First-principles data

PBEsol on r2SCAN+rVV10 geometries run on substrate-free HfO₂ film with a thickness of 5 cation layers, cut parallel to the (111) plane of the polar Pca21 crystal, ε_biaxial = -1.5%, bare slab, polar axis ∥ [001] (remark: not checked against measurements; includes the effect of the field from its faces' net charge) finished: (E_slab − N·E_bulk)/(2A), with E_bulk at the same strain as the slab = 1.365 J m-2, total energy minus that of the strain-free bulk P21/c structure = 451.2 meV per cation
LDA on r2SCAN+rVV10 geometries run on substrate-free ZrO₂ film with a thickness of 10 cation layers, cut parallel to the (111) plane of the polar Pca21 crystal, polar axis along c, clean surfaces (remark: not checked against measurements; includes the effect of the field from its faces' net charge) finished: surface excess energy per unit area relative to the parent crystal, averaged over both sides = 1.693 J m-2, energy measured from that of the bulk P21/c monoclinic structure = 281.9 meV per cation
r2SCAN on r2SCAN+rVV10 geometries run on isolated slab with 2 metal-atom layers built from bulk P42/nmc Hf₀.₅Zr₀.₅O₂ in the (001) orientation, indexed using lattice parameters 3.6, 3.6 and 5.2 Å, alternating planes of hafnium and zirconium, uptake of 2 H₂O per 26 Å² cell on each face (remark: not checked against measurements; the film left that phase as it relaxed, and what it became depends on the search) finished: surface excess energy per unit area relative to the parent crystal and gaseous H₂O at 0 K, averaged over both sides = -0.213 J m-2, relative energy (references: bulk monoclinic P21/c and free H₂O, 0 K) = -56.4 meV per cation